{"compound": "MgRuO₄", "space_group": "P2₁/c", "method": "HSE06", "calculated band gap [eV]": 0.78}